First-principles data

amorphous germanium-antimony-sulfur (32 at.% Ge, 33 at.% Sb and 35 at.% S) | r2SCAN+rVV10 (remark: a learned potential made the glass; its conductivities tend to be high) | Cahill-Watson-Pohl minimum thermal conductivity at T = 300 K 0.38 W/m-K | Cahill–Pohl κ_min(T → ∞) 0.39 W/m-K | longitudinal acoustic (LA) sound velocity vLA 2.94 km/s | transverse acoustic velocity 1.66 km/s
amorphous Zn48Mg30In12Ga10 oxide | r2SCAN+rVV10 (remark: a learned potential made the glass) | Cahill-Watson-Pohl minimum thermal conductivity at T = 300 K 1.0 W/m-K | Cahill–Pohl κ_min(T → ∞) 1.2 W/m-K | longitudinal acoustic (LA) sound velocity vLA 5.63 km/s | transverse acoustic velocity 2.82 km/s
amorphous SnTe9 | r2SCAN+rVV10 (remark: a learned potential made the glass; its conductivities tend to be high) | Cahill-Watson-Pohl minimum thermal conductivity at T = 300 K 0.22 W/m-K | Cahill–Pohl κ_min(T → ∞) 0.22 W/m-K | longitudinal acoustic (LA) sound velocity vLA 2.16 km/s | transverse acoustic velocity 1.11 km/s
amorphous Ta16.9Zn6.2Ti5.5Ge3.9O67.4 | r2SCAN+rVV10 (remark: a learned potential made the glass) | Cahill-Watson-Pohl minimum thermal conductivity at T = 300 K 0.87 W/m-K | Cahill–Pohl κ_min(T → ∞) 0.95 W/m-K | longitudinal acoustic (LA) sound velocity vLA 4.49 km/s | transverse acoustic velocity 2.45 km/s
amorphous Si20.8Al11.5B3.6O64.2 | r2SCAN+rVV10 (remark: a learned potential made the glass) | Cahill-Watson-Pohl minimum thermal conductivity at T = 300 K 1.1 W/m-K | Cahill–Pohl κ_min(T → ∞) 1.3 W/m-K | longitudinal acoustic (LA) sound velocity vLA 6.32 km/s | transverse acoustic velocity 3.60 km/s
amorphous Zr17.2Ti11.3Bi5.8O65.7 | r2SCAN+rVV10 (remark: a learned potential made the glass) | Cahill-Watson-Pohl minimum thermal conductivity at T = 300 K 0.97 W/m-K | Cahill–Pohl κ_min(T → ∞) 1.1 W/m-K | longitudinal acoustic (LA) sound velocity vLA 5.25 km/s | transverse acoustic velocity 2.71 km/s
amorphous Si30.5B3.4O66.1 | r2SCAN+rVV10 (remark: a learned potential made the glass) | Cahill-Watson-Pohl minimum thermal conductivity at T = 300 K 0.99 W/m-K | Cahill–Pohl κ_min(T → ∞) 1.1 W/m-K | longitudinal acoustic (LA) sound velocity vLA 5.62 km/s | transverse acoustic velocity 3.33 km/s
amorphous SiTe3 | r2SCAN+rVV10 (remark: a learned potential made the glass; its conductivities tend to be high) | Cahill-Watson-Pohl minimum thermal conductivity at T = 300 K 0.23 W/m-K | Cahill–Pohl κ_min(T → ∞) 0.23 W/m-K | longitudinal acoustic (LA) sound velocity vLA 2.14 km/s | transverse acoustic velocity 1.18 km/s
amorphous Zn19.7In12.2W7.5O60.6 | r2SCAN+rVV10 (remark: a learned potential made the glass) | Cahill-Watson-Pohl minimum thermal conductivity at T = 300 K 0.79 W/m-K | Cahill–Pohl κ_min(T → ∞) 0.86 W/m-K | longitudinal acoustic (LA) sound velocity vLA 4.25 km/s | transverse acoustic velocity 2.17 km/s
amorphous Ge23In5Te72 | r2SCAN+rVV10 (remark: a learned potential made the glass; its conductivities tend to be high) | Cahill-Watson-Pohl minimum thermal conductivity at T = 300 K 0.23 W/m-K | Cahill–Pohl κ_min(T → ∞) 0.24 W/m-K | longitudinal acoustic (LA) sound velocity vLA 2.19 km/s | transverse acoustic velocity 1.18 km/s
amorphous Ta18.6La14O67.4 | r2SCAN+rVV10 (remark: a learned potential made the glass) | Cahill-Watson-Pohl minimum thermal conductivity at T = 300 K 0.71 W/m-K | Cahill–Pohl κ_min(T → ∞) 0.76 W/m-K | longitudinal acoustic (LA) sound velocity vLA 4.07 km/s | transverse acoustic velocity 2.06 km/s
amorphous germanium-antimony-tellurium-selenium (20 at.% Ge, 29 at.% Sb, 44 at.% Te and 7 at.% Se) | r2SCAN+rVV10 (remark: a learned potential made the glass; its conductivities tend to be high) | Cahill-Watson-Pohl minimum thermal conductivity at T = 300 K 0.27 W/m-K | Cahill–Pohl κ_min(T → ∞) 0.27 W/m-K | longitudinal acoustic (LA) sound velocity vLA 2.41 km/s | transverse acoustic velocity 1.29 km/s